First-principles data

At the r2SCAN+rVV10 level, Nb5B6(010)/SrSe(100) shows a shortest film–substrate distance of 2.69 Å and an interfacial dipole of 1.60 eV.